Simulation summary

When HfZrN2O (I4mm) is calculated with DFT (r2SCAN), the alloy formation enthalpy from the I4/mmm parent compounds Hf2N2O and Zr2N2O is 0.816 meV atom⁻¹.